rev-vdW-DF2 run on (101) surface of α-cristobalite SiO2 with 4.9 Q³ silanols/nm², band of the Mo-O stretch of O bonded to Mo and Si (mixed with the Si-O stretch of O bonded to Mo and Si; one mode per cell) at the reacting site before the step O-MoCl4* + H2S → O-MoCl3(SH)* + HCl (earlier: MoCl5 binds at O-H and loses Cl as HCl), 1.6 nm² cell (remark: such values missed their lab check in r2SCAN+rVV10) finished: ω_harm = 923 cm-1